formula, symmetry, method, result
F8 P1 Rb2, "C2/m, No. 12", HSE06 hybrid DFT, max abs(m) in F atomic spheres 0.48 Bohr magnetons
Na1 Pa1 S3, "R-3, No. 148", r2SCAN with spin–orbit coupling, valence-band spin splitting 0.00 meV; linear-in-k valence-band spin-splitting parameter 0.00 eV Å; energy separation of the spin-split conduction bands 0.00 meV; spin-splitting coefficient α for conduction electrons 0.00 eV Å
Co1 Ni1 Sc3, "Pmmn, No. 59", r2SCAN meta-GGA, magnetic moment 0.00 Bohr magnetons per atom
Cr1 F6 Na1 Zn1, "P-31c, No. 163", r2SCAN+U, effective valence band density of states (300 K) 2.7e+21 cm⁻³; spacing between the uppermost valence band and the next one of like spin 0.00 eV; energy separation between the spin-up and spin-down valence-band maxima 1.41 eV
Al12 Nb1 Zr3, "P4mm, No. 99", r2SCAN meta-GGA, EFG tensor eigenvalue Vzz for Nb -5.24 ×10²¹ V/m²; ηQ(Nb) 0.00; absolute value of eQV_zz/h at the niobium nucleus 40.5 MHz; max. NQR freq. (Nb) 6.75 MHz
SrPt2, Fd-3m, r2SCAN meta-GGA, 400–700 nm absorption cross section per volume of a sphere in water in the small-particle limit 21 μm²/μm³; 700–1350 nm absorption cross section per volume of a sphere in water in the small-particle limit 4.9 μm²/μm³
Se1 Sn1 Y1, "I4/mmm, No. 139", r2SCAN+rVV10, EFG tensor eigenvalue Vzz for Y -0.47 ×10²¹ V/m²; ηQ(Y) 0.00; EFG tensor eigenvalue Vzz for Sn -17.2 ×10²¹ V/m²; ηQ(Sn) 0.39; EFG tensor eigenvalue Vzz for Se -6.35 ×10²¹ V/m²; ηQ(Se) 0.00
Ca1 Fe1 Mg30 O32, "P4/mmm, No. 123", r2SCAN+U, saturation magnetization 0.077 T
Cm2SCl4, C2/c, r2SCAN meta-GGA, Cm-site μ_spin magnitude (incl. SO coupling) 6.55 Bohr magnetons
Fe14IrGa, Cmmm, r2SCAN meta-GGA, Ir spin moment magnitude (with SOC) 0.76 Bohr magnetons; net μ_spin (SOC) 38.33 μB per formula unit
Cu1 O2 Rb5 Te1, "P4/mmm, No. 123", r2SCAN+rVV10, absolute value of eQV_zz/h at the oxygen nucleus 3.46 MHz; max. NQR freq. (O) 1.04 MHz; EFG tensor eigenvalue Vzz for Te 1.19 ×10²¹ V/m²; ηQ(Te) 0.00
Ga1 Mg5 Zn1, "P4/mmm, No. 123", r2SCAN meta-GGA, enthalpy of formation -0.01 eV atom⁻¹